Calculated properties

Task: estimate the r²SCAN+rVV10 result for wolframite-type ZnWO4 (010) covered by La (111).
Answer: spacing 0.69 Å